Cs3 F9 Hg2 Sr1 (P-3m1) / r2SCAN / in-plane electron effective mass m*_ab 0.49 mₑ / electron effective mass m_e* along the c direction 0.76 mₑ